First-principles data

[hybrid DFT (HSE06)] Ta₂NbMo₈ in C2/m: density of states within about 0.4 eV of the Fermi energy = 0.414 states/eV per atom
[optB88-vdW] Na₂LiRhCl₆ in R3: calculated largest Eg near the Fermi energy = 1.956 eV, calculated E_gap (HOMO-LUMO) = 1.956 eV
[DFT (r2SCAN)] RhPdZnAl in P4mm, Rh-site Ag, 1 in 8: mean distance between the dopant and its 14 nearest neighbours = 2.803 Å, lattice volume change on a per-atom basis = 1.144 %
[DFT (r2SCAN)] Mo₄Al₃ in I4/mmm: cell length a = 3.232 Å, c-axis length = 20.51 Å
[TM] tetragonal strontium hafnate in I4/mcm, Hf-site Mg, 1 in 8: calculated largest Eg near the Fermi energy = 4.281 eV, calculated E_gap (HOMO-LUMO) = 0.000 eV [expt.: undoped SrHfO3 (cubic perovskite, Pm-3m): band gap = 6.1 eV]
[DFT (r2SCAN)] BaFeAl3 in Pm-3m, Mn substituting for Fe, 1 in 7: energy of substitution = 0.1 eV
[r²SCAN+rVV10] La2Ni3Si2 in C2/m, (001) surface, 17.8 Å film: calculated energy gap = 0.0 eV
[HISS] TiTaMo2 in P4mm: density of states within about 0.4 eV of the Fermi energy = 0.790 states/eV per atom
[PBEsol+SOC] Ru2Co3, (001) film, about 13 Å thick ({110} on the underlying cubic axes): density of states within about 0.2 eV of the Fermi energy = 1.505 states/eV per atom, max. atomic spin moment ms = 1.421 Bohr magnetons, maximum absolute site-resolved orbital moment m_orb = 0.072 Bohr magnetons
[DFT (r2SCAN)] Pd₁₄ZnAs in Amm2, neutral Pd-site vacancy (site 5 of 7), 32-atom cell: density of states within about 0.4 eV of the Fermi energy = 1.023 states/eV per atom
[DFT (r2SCAN)] Cd2HgZnS4 in P-4m2, neutral Zn-on-Hg antisite, 32-atom cell, from the pure elements: E_form = -1.5 eV
[vdW-DF3-opt1] Ag₄Cu in P4/mmm, (1 0 1) facet, 8.4 Å film (remark: doubtful: it includes the strain energy of another functional's geometry): surface formation energy = 1.3 J/m²
[DFT-PBEsol] Zr₁₀Si₇ in P3̄1m: density of states within about 0.4 eV of the Fermi energy = 0.599 states/eV per atom
[HSE12s] MgLa2Al in Fm-3m, (110) surface, 13.5 Å film: workfunction = 3.4 eV
[r²SCAN+SOC] UNi4Al in F-43m, Tl substituting for Al, 1 in 4: energy of substitution = 1.4 eV
[DFT-PBEsol] CaLa₃Rh₄Sn₈ in Cm: density of states within about 0.4 eV of the Fermi energy = 0.433 states/eV per atom, Γ-point frequency of the computational cell's topmost phonon branch = 188.8 cm⁻¹, energy of mixing ΔE_mix (reference states: CaRhSn₂ and LaRhSn₂, both in space group Cmcm) = -0.249 meV/atom
[hybrid DFT (HSE06)] zinc diarsenide in P4₃2₁2, Zn-site Hg, 1 in 16: energy of substitution = 0.8 eV
[DFT-PBEsol] Nb₅Se₄ in I4/m, Nb-site La (7-fold site), 1 in 15: density of states within about 0.4 eV of the Fermi energy = 0.541 states/eV per atom
[PBEsol+DMFT] MnAlSi in I4mm, (1 1 0) facet, 4.2 Å film: max. long-lived d moment (PM state) = 2.050 Bohr magnetons, largest instantaneous d-shell moment m_inst = 2.637 Bohr magnetons
[N12] yttrium orthoaluminate in Pmc2₁ (remark: doubtful: it includes the strain energy of another functional's geometry): formation energy from the elements = -3.3 eV/atom [expt.: YAlO3 (perovskite, Pnma): formation enthalpy = -1813.4 kJ/mol (298 K)]
[MS-PBEl] V3Se3S in Cm (remark: doubtful: it includes the strain energy of another functional's geometry): formation energy from the elements = -0.9 eV/atom
[WC] V₄AgGaC₂ in P6̄m2: density of states within about 0.2 eV of the Fermi energy = 0.525 states/eV per atom
[DFT (r2SCAN)] NiCu8Al3 in C2, Au substituting for Cu (site 5 of 5), 1 in 32: cell length a = 5.181 Å, cell parameter along the b axis = 5.176 Å, c-axis length = 11.10 Å, mean distance between the dopant and its 12 nearest neighbours = 2.648 Å, lattice volume change on a per-atom basis = 1.173 %
[PET-OMat-S (machine-learned potential)] TiTa₃NbC₄ in Cm: GH = 147.2 GPa, E_Hill = 367.8 GPa, Γ-point frequency of the computational cell's topmost phonon branch = 723.1 cm⁻¹, energy of mixing ΔE_mix (reference states: TiNb₄C₄ and TiTa₄C₄, both in space group I4/m) = -1.199 meV/atom, ν_VRH = 0.249, polycrystalline longitudinal elastic wave velocity vl = 6.329 km s⁻¹
[SOGGA11] magnesium germanide in P4/nmm, Mg-site Cd (12-fold site), 1 in 16: energy of substitution = 0.5 eV
[r²SCAN+D3(BJ)] Ag₂Te₃ in Immm, (0 1 0) facet, 13.0 Å film (remark: doubtful): workfunction = 3.9 eV
[vdW-DF2] PtV₂S₆, freestanding sheet: density of states within about 0.4 eV of the Fermi energy = 0.239 states/eV per atom
[DFT (r2SCAN)] Y₂NiGe in P2₁/m, (0 1 0) facet, 8.2 Å film: density of states within about 0.2 eV of the Fermi energy = 0.414 states/eV per atom
[HISS] VW₄Si₁₀ in Fmmm: calculated energy gap = 0.0 eV
[DFT-PBEsol] LaPdPb in P6̄2m, (101̄0) facet, 13.4 Å film: calculated energy gap = 0.0 eV
[DFT-PBEsol] NaLiZnTe₂ in P3m1 (remark: without LO-TO splitting): highest phonon wavenumber at q = 0 (without LO–TO splitting) = 346 cm⁻¹
[BEEF-vdW] Mo2VO6 in P42/mnm, (001) surface, 4.2 Å film: ionization potential (IP) = 5.2 eV